Computed values

According to DFT-PBEsol, monoclinic Al₂BaO₄ (C2, no. 5) (uniaxial [001] strain of -2.4%) has an average strain perpendicular to the loading direction of 0.970 %.